Simulation summary

Q: What does HSE06 give for a normal Si–Si bond plus one extra H atom near the interface of SiO$_{2}$ with strain-relaxed Si$_{0.5}$Ge$_{0.5}$(001) (in the Si$_{0.5}$Ge$_{0.5}$, 0.7 Å away from interface 2) (remark: one site in one model; the passivant doesn't stay bonded at the defect; this method missed its lab check)?
A: The defect transition level (+1/-1) above E$_{V}$ of Si$_{0.5}$Ge$_{0.5}$ is 0.53 eV.

Q: What does HISS give for P on Si's site with added H near the interface of pseudomorphic Si0.5Ge0.5 on Si(001) (located in Si, interface 1 at a distance of 3.4 Å) (remark: one site in one model; one charge is only metastable; the passivant doesn't stay bonded at the defect; its depth differs with its charge; the same calculation in HSE06 missed its lab check)?
A: The defect transition level (+1/0) above E$_{V}$ of Si$_{0.5}$Ge$_{0.5}$ is -0.08 eV.